Computed values

With r2SCAN+rVV10, we obtain for a neutral Pb antisite on the I site (PbI) (site 1 of 3) in triclinic Pb<sub>4</sub>AsI<sub>5</sub> [P-1, no. 2] (30-atom cell, from the pure elements) (remark: doubtful) a formation energy of 3.03 eV.
With r2SCAN+SOC, we obtain for a neutral Ti antisite on the Ga site (TiGa) in tetragonal Ti<sub>2</sub>Ga [I4/mmm, no. 139] (27-atom cell) a density of states within about 0.4 eV of the Fermi level of 0.829 states/eV per atom.